Calculated properties

With r2SCAN meta-GGA, we obtain for a thin (100)-oriented layer of PdAu<sub>4</sub>In (approximately 9 Å thick, indexed in the ordered unit cell, with Ni on the outermost Au sites) a spin polarization near the Fermi level of -34.31 % and a max. atomic spin moment m<sub>s</sub> of 0.744 Bohr magnetons.
With HSE06 hybrid DFT, we obtain for C substituting for N in Zr2VPdN [P4/mmm] (1 in 6) a spin polarization near the Fermi level of -16.48 % and a max. atomic spin moment m<sub>s</sub> of 1.454 Bohr magnetons.
With DFT (PBEsol), we obtain for a thin (110)-oriented layer of Hf<sub>2</sub>Au<sub>3</sub>Cu (t ≈ 7 Å, outermost Au atoms replaced with Hg) (remark: doubtful: the run may have ended in a false, metastable or unconverged electronic or spin state) a spin polarization near the Fermi level of -6.52 % and a max. atomic spin moment m<sub>s</sub> of 0.329 Bohr magnetons.
Calculations on the (010) facet of orthorhombic MnB<sub>4</sub> (manganese tetraboride) [Pnnm] (16.0 Å thin film) with mBEEF (remark: doubtful) yield a spin polarization near the Fermi level of -8.20 %.